Computed values

1. clean Cu(100) single-crystal surface, ordered monolayer of the phosphonic acid C6H7O3P (R-PO(OH)2 → RPO3H* + ½ H2, R = phenyl), 5.26 molecules per nm², 2 per cell: rev-vdW-DF2 (remark: this kind of calculation missed its lab check; such changes were mostly too negative; a proton has passed between the heads, so the equation gives their average form) ΔWF upon coating -1.66 eV